DFT results

[PBEsol] SrCaInN in Cmcm, (001) surface, 7.4 Å film: D(E) averaged from about 0.2 eV below to about 0.2 eV above E_F = 0.489 states/eV per atom
[PBEsol] CuF4Sr in I4/mcm, Cl-for-F substitution, 1 in 16: calculated largest eigenvalue gap in the neighborhood of the Fermi level = 2.872 eV, calculated gap between the highest occupied and lowest unoccupied levels = 0.832 eV
[PBEsol] AgCl3Co, neutral vacancy on the Cl sublattice (site 1 of 3) in a sheet, 20-atom cell (remark: not the ground state): ionization energy = 5.76 eV
[HISS] NpSi in Cmcm, (001) surface, 17.0 Å film: work function = 3.97 eV
[HSE06] RbLiZnO2 in I-4m2, Na substituting for Li, 1 in 5: calculated largest eigenvalue gap in the neighborhood of the Fermi level = 3.724 eV, calculated gap between the highest occupied and lowest unoccupied levels = 3.724 eV
[PBEsol] Ba2Se3Sr2Te in I4/mmm: electron band mass = 0.36 m_e
[TM] Br2CsTl in R-3m, neutral vacancy on the Cs sublattice, 28-atom cell: M_tot per cell = 0.998 μ_B, maximum site-projected spin moment = 0.059 μ_B
[HSE06] AgGaPdPt in P4mm: D(E) averaged from about 0.4 eV below to about 0.4 eV above E_F = 0.206 states/eV per atom
[r2SCAN] AuCa2Sr in Pnma, (010) facet, 5.0 Å film: calculated band gap = 0.00 eV
[HSE06] BaAu2P4 in Fddd: calculated largest eigenvalue gap in the neighborhood of the Fermi level = 0.693 eV, calculated gap between the highest occupied and lowest unoccupied levels = 0.693 eV
[N12] Ga11GeHf12Ta8 in Amm2: D(E) averaged from about 0.4 eV below to about 0.4 eV above E_F = 0.526 states/eV per atom
[BEEF-vdW] As4In5N in Imm2, Hg-for-In substitution (next to 2 N), 1 in 15 (remark: doubtful: it includes the strain energy of another functional's geometry): energy of substitution = 1.38 eV
[r²SCAN+SOC] PdS8Ti4 in F-43m, neutral vacancy on the Ti sublattice, 52-atom cell, from the pure elements: E_f = 5.61 eV
[HISS] Pt2Se10Sn2Ti in C2/m, 2D sheet, 2 layers: CBM depth below vacuum = 5.32 eV
[PBEsol] IrV11 in C2/m, neutral vacancy on the vanadium sublattice (site 2 of 5), 24-atom cell, V-rich (remark: doubtful: it relaxed to a cell whose proportions differ from the given one's by over 8%): E_f = 3.06 eV
[PBEsol+SOC] FeMnSnTa in F-43m, (110) facet, 6.4 Å film: net spin moment = 0.73 μB/atom